DFT results

compound & symmetry & functional & bulk modulus [GPa] \\
\hline
Sc6HfZr2 & C2/m & DFT-r2SCAN & 67 \\